[a mean-field microkinetic model on RPBE//rev-vdW-DF2 (worse than guessing on published processes)] ruthenium thermal ALD on Ru(0001), precursor Ru(CH2CHCHCH2)(CO)3, second reactant O3, third reactant H2, doses: 10 Pa for 2 s then 100 Pa for 10 s then 100 Pa for 10 s, with 5 s purges (remark: this model missed its lab check; the precursor already loosens a ligand as it lands; the model has no sink for the precursor's carbon, so any that stays limits growth; self-limited growth): net growth per cycle (GPC) of Ru at 200 °C = 2.6 atoms/nm², net growth per cycle (GPC) of Ru at 300 °C = 4.5 atoms/nm², net growth per cycle (GPC) of Ru at 400 °C = 3.3 atoms/nm²